Formula, System, Functional, Remark, Result
added hydrogen atom in amorphous Ta50N32O18, "one cell, most stable site, distances to neighboring Ta atoms 2.00, 2.03 and 2.03 Å, without ZPE correction", DFT (r2SCAN), not checked against measurements; a learned potential made the glass, "solution energy per atom at the energetically most favourable site, relative to H2(g) -0.72 eV"
EtCp adsorbed on Si-terminated CoSi2(111), -, r²SCAN+rVV10//rev-vdW-DF2, the same calculation in rev-vdW-DF2 missed its lab check, reaction energy of formation from gaseous CH4 and gaseous H2 6.95 eV
gaseous Hf(NMe2)3(OiPr), name: tris(dimethylamido)(isopropoxo)hafnium, ωB97M-V without VV10//ωB97X-D3(BJ), not checked against measurements, static isotropic electronic polarizability α_iso 28.2 Å³
splitting of adsorbed CH3NH into adsorbed CH3N and one hydrogen adatom on the nitrogen-terminated (10-11) plane of epsilon-phase TaN, -, harmonic transition-state theory on r²SCAN+rVV10//rev-vdW-DF2, the same calculation in rev-vdW-DF2 missed its lab check on barriers, "log₁₀ of the forward rate constant k_f (s⁻¹) at 200 °C 6.0; log₁₀ of the forward rate constant k_f (s⁻¹) at 300 °C 7.3; log₁₀ of the forward rate constant k_f (s⁻¹) at 400 °C 8.2; log10 of the reverse rate constant in s⁻¹ at 300 °C, per site at unit coverages -0.5"